Calculated properties

crystal; case; theory; remark; isotropic ¹⁷O hyperfine coupling a [MHz]; axial ¹⁷O hyperfine coupling b (A∥ = a + 2b) [MHz]
low quartz (SiO2); Zn_Si, charge -1, spin 1/2, about C2 symmetry, nucleus: O with 2 Si at 1.60 to 1.62 Å, 2.59 Å from the atom with the most spin, mean of 2 alike; r2SCAN on HSE06 geometries; in a test radical the isotropic part was over 25% off the all-electron value; -6.87; -2.29